monoclinic TiTe5 (No. 8) was studied in r²SCAN+rVV10, where its energy above hull equals 42 meV/atom, its cohesive energy equals 3.28 eV/atom, its density equals 6.16 g/cm³ and its formation energy with spin-orbit coupling equals -0.368 eV/atom.